L12 Fe3Pt [Pm-3m], (111) surface, 8.6 Å film
functional: DFT (PBE)
average nearest-neighbour interatomic distance: 2.609 Å
film thickness (nucleus to nucleus): 6.446 Å
separation of the closest pair of atoms: 2.583 Å